Calculations on BeP2O4F4 (C2) with r2SCAN meta-GGA yield a net magnetic moment μ of 0.00 μB/atom.
With r2SCAN meta-GGA, we obtain for Ruddlesden–Popper K2SrTa2O7 (remark: or more) a m*e along the heaviest axis of 50 m_e.
Calculations on SrAg2Si2 (I4/mmm) with r2SCAN meta-GGA yield a net magnetic moment μ of 0.00 μB/atom.
With DFT (PBEsol), we obtain for LaBe2Al (R3m) an atomic volume of 17.8 Å3/atom.
With r²SCAN, of the electrons alone, at long wavelengths, we obtain for HgZn2S3 (Cc) a birefringence of 0.034 and a refr. index of 2.527.
Calculations on Pb2(HF2)(PF6)F2 (P-1) with r²SCAN+rVV10 yield an atomic volume of 12.8 Å3/atom.
Calculations on Ca3Y(BO3)3 (Amm2) with r2SCAN meta-GGA yield a ΔEf of -3.17 eV/atom.
With r2SCAN meta-GGA, we obtain for RbTlPb2F6 (Amm2) a theoretical density of 6.57 g/cm³, a decomposition energy ΔEd (compound minus competing phases) of 30 meV per atom and a crystal binding energy relative to isolated atoms of 3.84 eV/atom.
Calculations on YAuAl (Pnma) with r2SCAN meta-GGA yield a net magnetic moment μ of 0.00 μB/atom.
Calculations on SnAs2Te4 (R-3m) with r2SCAN meta-GGA yield an atomic volume of 30.1 Å3/atom.
Calculations on Na(NH3)I (Cc) with DD-RSH-CAM with spin-orbit coupling yield a theoretical E_gap of 6.54 eV.
With DFT (PBEsol), we obtain for LiMgSn (P-62m) a theoretical E_gap of 0.00 eV.